Calculated properties

* Fe2CoPd [P4/mmm, No. 123]: PET-OMat-S (machine-learned potential) Hill shear modulus 58.62 GPa, E_VRH 157.7 GPa, elastic stiffness coefficient c11 229.0 GPa, elastic stiffness coefficient c12 110.8 GPa, elastic stiffness coefficient c13 158.5 GPa, elastic stiffness coefficient c33 232.1 GPa
* MgZnSnGeO6 [R3, No. 146]: MACE-MPA-0 (machine-learned potential) Hill shear modulus 56.47 GPa, E_VRH 147.9 GPa, elastic stiffness coefficient c11 269.8 GPa, elastic stiffness coefficient c12 115.1 GPa, elastic stiffness coefficient c13 56.80 GPa, elastic stiffness coefficient c33 197.8 GPa
* Sn4GeSi4C3 [Cm, No. 8]: MACE-MPA-0 (machine-learned potential) (remark: doubtful: it relaxed to a cell whose proportions differ from the given one's by over 8%) Hill shear modulus 27.83 GPa, E_VRH 74.26 GPa, maximum zone-centre phonon frequency ω_max of the modelled cell 596.5 cm^-1, alloy formation enthalpy from the Cm parent compounds Ge5Si4C3 and Sn5Si4C3 -5.737 meV/atom
* ordered Ta0.5Nb0.5W6 [Cmmm, No. 65]: PET-OMAD-S (machine-learned potential) Hill shear modulus 106.5 GPa, E_VRH 282.7 GPa, maximum zone-centre phonon frequency ω_max of the modelled cell 259.2 cm^-1, alloy formation enthalpy from the Fmmm parent compounds NbW6 and TaW6 -0.140 meV/atom, Poisson's ratio (Hill) 0.327, longitudinal wave velocity of the polycrystalline aggregate 4.741 km s⁻¹